Calculated properties

TaTl2KS4 [No. 31] was studied in r²SCAN+rVV10, where its first-neighbor distance r(Ta–S) equals 2.26 Å, its first-neighbor distance r(Tl–S) equals 2.85 Å and its first-neighbor distance r(K–S) equals 3.07 Å.

Pb2InPuBr8 [P2/m] was studied in r²SCAN+rVV10 shifted to the HSE06 gap, where its theoretical excess of the optical onset over the energy gap equals 0.27 eV, its absorption threshold for vertical transitions at α = 10 μm⁻¹ equals 4.20 eV, its optical absorption coefficient for vertical transitions at a wavelength of 589 nm equals 0.00 per μm and its ideal solar cell efficiency for a 0.5 μm thick absorber with direct absorption only equals 6.4 %.